Calculated properties

the gas-phase reaction Al(CH3)BrCl → AlCl + CH3Br was studied in r²SCAN-D4//PBE0-D3(BJ) (remark: not checked against measurements), where its reaction enthalpy at 298 K equals 304.9 kJ/mol.
Within r²SCAN-D4//PBE0-D3(BJ), the gas-phase reaction Al(C2H5)F2 → Al(CH2)F2 + CH3 (remark: not checked against measurements) is found to have a reaction enthalpy at 298 K of 315.2 kJ/mol.
the gas-phase reaction GaMe2(iBu) → GaHMe2 + Me2C=CH2 was studied in CCSD(T)//PBE0-D3(BJ) (remark: not checked against measurements), where its reaction enthalpy at 298 K equals 96.5 kJ/mol.
the gas-phase reaction AlEt2Cl + H2O → AlEt2(OH) + HCl was studied in ωB97M(2)//PBE0-D3(BJ) (remark: not checked against measurements), where its reaction enthalpy at 298 K equals 30.8 kJ/mol.
Within ωB97M-V//ωB97X-D3(BJ), the gas-phase reaction ScCl3 + N2H4 → Sc(NH2NH)Cl2 + HCl (remark: this method missed its lab check on transition metals' reaction enthalpies) is found to have a reaction enthalpy at 298 K of 20.0 kJ/mol, a Gibbs energy of reaction at 100 °C and 1 bar of 23.4 kJ/mol, a Gibbs energy of reaction at 200 °C and 1 bar of 24.1 kJ/mol, a Gibbs energy of reaction at 300 °C and 1 bar of 24.7 kJ/mol and a Gibbs energy of reaction at 400 °C and 1 bar of 25.1 kJ/mol.
the homogeneous gas reaction in which AlCl3 and Al(CH3)3 swap ligands to yield Al(CH3)Cl2 and Al(CH3)2Cl was studied in PBE0-D3(BJ)//ωB97X-D3(BJ) (remark: not checked against measurements), where its reaction enthalpy at 298 K equals -36.9 kJ/mol.
Within PBE0-D3(BJ)//ωB97X-D3(BJ), the gas-phase ligand exchange MoO2Br2 + BCl3 → MoO2BrCl + BBrCl2 (remark: not checked against measurements) is found to have a reaction enthalpy at 298 K of 16.5 kJ/mol.
Within ωB97M(2)//PBE0-D3(BJ), the gas-phase reaction Ti(NMe2)3(OMe) → TiH(NMe2)3 + HCHO (remark: not checked against measurements) is found to have a reaction enthalpy at 298 K of 243.9 kJ/mol.
the gas-phase ligand exchange Cu(iPr-amd) + AlH3 → CuH + AlH2(iPr-amd) (iPr-amd: N,N'-diisopropylacetamidinate) was studied in PBE0-D3(BJ)//ωB97X-D3(BJ) (remark: not checked against measurements), where its reaction enthalpy at 298 K equals -153.6 kJ/mol.
the silylation channel of the gas-phase WOCl4 + SiHCl3 reaction leading to WO(SiCl3)Cl3 + HCl was studied in ωB97M-V//ωB97X-D3(BJ) (remark: not checked against measurements), where its reaction enthalpy at 298 K equals 64.7 kJ/mol, its Gibbs energy of reaction at 100 °C and 1 bar equals 70.9 kJ/mol, its Gibbs energy of reaction at 200 °C and 1 bar equals 73.2 kJ/mol, its Gibbs energy of reaction at 300 °C and 1 bar equals 75.5 kJ/mol and its Gibbs energy of reaction at 400 °C and 1 bar equals 77.9 kJ/mol.
Within ωB97M(2)//PBE0-D3(BJ), the gas-phase reaction Al(CH3CH(CH2)CH3)3 → Al(CH3CH(CH2)CH3)2(CH3) + CH3CHCH2 (remark: not checked against measurements) is found to have a reaction enthalpy at 298 K of 82.9 kJ/mol.
the gas-phase reaction CH2CHI → C2H2 + HI was studied in ωB97M(2)//PBE0-D3(BJ) (remark: not checked against measurements), where its reaction enthalpy at 298 K equals 127.0 kJ/mol.
Within r²SCAN-D4//PBE0-D3(BJ), the gas-phase reaction Zn(OtBu)2 + HF → ZnF(OtBu) + tBuOH (remark: not checked against measurements) is found to have a reaction enthalpy at 298 K of -29.1 kJ/mol.
Within ωB97M-V//PBE0-D3(BJ), the gas-phase reaction SiH3Br → SiH2 + HBr is found to have a reaction enthalpy at 298 K of 306.2 kJ/mol, a Gibbs energy of reaction at 298 K and 1 bar of 263 kJ/mol, a Gibbs energy of reaction at 500 K and 1 bar of 234 kJ/mol and a Gibbs energy of reaction at 700 K and 1 bar of 205 kJ/mol.
Within PBE0-D3(BJ), the gas-phase reaction Ir(allyl)(cod) + H2 → IrH(cod) + propene (cod: 1,5-cyclooctadiene) (remark: not checked against measurements) is found to have a reaction enthalpy at 298 K of 119.2 kJ/mol and a reaction entropy at 298 K and 1 bar of 73 J/(mol K).
the silylation channel of the gas-phase MoF5 + SiH4 reaction leading to Mo(SiH3)F4 + HF was studied in PW6B95-D3(BJ)//ωB97X-D3(BJ) (remark: not checked against measurements), where its reaction enthalpy at 298 K equals 61.5 kJ/mol.